Computed values

Compound; Case; Functional; Remark; Shortest Ru–Ru bond [Å]; max. Ru-Ru bond distance [Å]; Length of the Ru-F bond to the adsorbed species [Å]
Ru(0001)-(2×2) with 0.25 ML of O in hcp sites; "surface Ru atom (bonded to 9 Ru, and to F of the adsorbate; 1.2 Å below the adsorbate-free surface's top heavy atom; one of 3 alike) beside reacted ClF3 (split into Cl (on Ru) and 3 × F (on Ru)), θ = 0.99 nm⁻²"; r2SCAN+rVV10; other products may be lower; 2.57; 2.72; 1.92